First-principles data

- Ba2GeSi [P21/m, monoclinic]: r2SCAN plasma frequency 1.68 eV, rms Fermi velocity 3.79 ×10⁵ m/s, resistivity times mean free path 76.6 ×10⁻¹⁶ Ω m², lowest plasma frequency 0.99 eV, highest plasma frequency 2.36 eV, resistivity times mean free path along best axis 44.3 ×10⁻¹⁶ Ω m²
- YBi2FeO6 [R3, rhombohedral]: r2SCAN+U nearest neighbours (Fe–O) 2.00 Å, nearest neighbours (Y–O) 2.18 Å, nearest neighbours (Bi–O) 2.23 Å
- FeSbO2F2 [C2/c]: r2SCAN+U hole mass (at 24° from c) 0.87 m_e, hole mass (at 24° from the normal to the bc plane) 2.2 m_e, hole mass (along b) 21 m_e
- AgMnF6 [P-1, triclinic]: r2SCAN+U electron effective mass 3.20 m_e
- C10H10Br2Cl4N2O2U [C2/m, monoclinic]: r2SCAN+SOC valence spin splitting 0.00 meV, valence spin splitting coefficient α 0.00 eV Å, conduction spin splitting 0.00 meV, conduction spin splitting coefficient α 0.00 eV Å
- Na3FeTe2O9 [C2/m]: r2SCAN+U volume 11.5 Å³/atom
- C4H12Cl4Se2Te [P21/c, monoclinic]: r2SCAN+rVV10 nearest neighbours (C–H) 1.09 Å, nearest neighbours (C–Se) 1.94 Å, nearest neighbours (Te–Cl) 2.53 Å
- Cs3CaZn2F9 [P-3m1]: r2SCAN electron density of states mass 0.52 m_e, effective density of conduction states at 300 K 9.5e+18 per cm³, distance to the next conduction band 2.49 eV, hole mass 4.3 m_e, hole density of states mass 15 m_e, effective density of valence states at 300 K 1.4e+21 per cm³
- NiAl2Si2 [Immm, orthorhombic]: r2SCAN calculated band gap 0.00 eV
- C12H12CoO6 [P21/c, monoclinic]: r2SCAN+rVV10 nearest neighbours (H–O) 0.97 Å, nearest neighbours (H–C) 1.08 Å, nearest neighbours (C–O) 1.26 Å, nearest neighbours (C–C) 1.34 Å, nearest neighbours (Co–O) 2.07 Å
- MnP-type PdSi [Pnma]: r2SCAN permittivity at 633 nm (ε1) 6.6, permittivity at 633 nm (ε2) 18
- SrMgIr2Ga2 [P-3m1, trigonal]: r2SCAN bulk modulus 88 GPa
- Sr4CaAl9 [R-3m]: r2SCAN unscreened plasma energy of free electrons 3.23 eV, least unscreened plasma energy over polarisations 1.69 eV, lowest plasmon 12.17 eV, sunlight absorbed by an opaque piece 41 %, daylight through a 10 nm film 20 %, width of hyperbolic range 0.06 eV
- ScZrRhCu [F-43m, cubic]: r2SCAN mean Bader charge (Sc) 1.56 e, mean Bader charge (Zr) 1.48 e, mean Bader charge (Rh) -2.00 e, mean Bader charge (Cu) -1.04 e
- C12H13N3O3 [P-1, triclinic]: r2SCAN+rVV10 electron effective mass 22.00 m_e
- YRhZn4 [F-43m]: r2SCAN shear modulus 64.0 GPa, Young's modulus 163 GPa, Poisson ratio 0.27, density 8.13 g/cm³, hydrostatic bulk modulus 120 GPa, universal anisotropy index 0.01
- Ho2Ni2Pb [Cmmm, orthorhombic]: r2SCAN colour CIELAB (L*) 77, colour CIELAB (a*) 3, colour CIELAB (b*) -2, colour CIELAB (C*) 3
- SmPtF7 [P21/c]: r2SCAN distance to the next valence band 0.00 eV
- La2AuAlTe5 [Cmc21, orthorhombic]: r2SCAN+rVV10 volume 30.6 Å³/atom
- BaCrCoP2 [I-4m2, tetragonal]: r2SCAN mean Bader basin volume (Ba) 25.6 Å³, mean Bader basin volume (Cr) 11.2 Å³, mean Bader basin volume (Co) 12.9 Å³, mean Bader basin volume (P) 23.3 Å³
- Ca2Mg [Cmcm, orthorhombic]: r2SCAN states at the Fermi level per eV per atom of its element (Ca 3d) 0.81
- Mg2AgAu5 [Pbam, orthorhombic]: r2SCAN mean Bader charge (Mg) 1.64 e, mean Bader charge (Ag) -0.06 e, mean Bader charge (Au) -0.64 e
- Na6CoCl8 [R-3m, rhombohedral]: r2SCAN+U electron density of states mass 20 m_e, effective density of conduction states at 300 K 2.2e+21 per cm³, distance to the next conduction band of its spin 0.60 eV, hole mass 4.5 m_e, hole density of states mass 4.7 m_e, effective density of valence states at 300 K 2.6e+20 per cm³
- FeF2 [Pbcn, orthorhombic]: r2SCAN+U shifted to the HSE06 gap onset of direct absorption at 1 per μm 4.26 eV, calculated onset above band gap 0.75 eV, onset of direct absorption at 10 per μm 6.12 eV, direct absorption at 589 nm 0.00 per μm, efficiency of an ideal solar cell 0.5 μm thick by direct absorption 0.0 %
- WMo2Cr [P4mm]: r2SCAN plasma frequency 6.03 eV, rms Fermi velocity 6.67 ×10⁵ m/s, resistivity times mean free path 9.73 ×10⁻¹⁶ Ω m², lowest plasma frequency 5.77 eV, highest plasma frequency 6.15 eV, resistivity times mean free path along best axis 9.48 ×10⁻¹⁶ Ω m²
- RuAs3O9 [P-1, triclinic]: r2SCAN elastic constant (C45) 0.7 GPa, elastic constant (C46) -2.0 GPa, elastic constant (C56) 0.0 GPa
- Li5PuO5 [C2/m, monoclinic]: r2SCAN shifted to the HSE06 gap refractive index at 589 nm (at 5° from b) 1.87, refractive index at 589 nm (at 28° from c) 1.89, refractive index at 589 nm (at 49° from a) 1.94
- AgNiCrF6 [P-31c]: r2SCAN+U electron density of states mass 3.2 m_e, effective density of conduction states at 300 K 1.4e+20 per cm³, distance to the next conduction band of its spin 0.10 eV, distance to the conduction bottom of the other spin 0.43 eV, hole mass 9.9 m_e, hole density of states mass 12 m_e
- CaPtIn4 [Cmcm]: r2SCAN elastic constant (C44) 29.0 GPa, elastic constant (C55) 44.3 GPa, elastic constant (C66) 24.4 GPa
- Sr3Pd2Sb4 [C2/m, monoclinic]: r2SCAN+rVV10 states at the Fermi level per eV per atom of its element (Sr 4d) 0.22, states at the Fermi level per eV per atom of its element (Pd 4d) 0.29, states at the Fermi level per eV per atom of its element (Sb 5s) 0.018, states at the Fermi level per eV per atom of its element (Sb 5p) 0.42
- Ag2HgGeSe2S2 [Fmm2, orthorhombic]: r2SCAN+rVV10 elastic constant (C44) 10.5 GPa, elastic constant (C55) 20.2 GPa, elastic constant (C66) 7.8 GPa
- RbAgMoCl6 [P312, trigonal]: r2SCAN+U+rVV10 band centre from the valence band top (filled shells, Cl 3p) -2.72 eV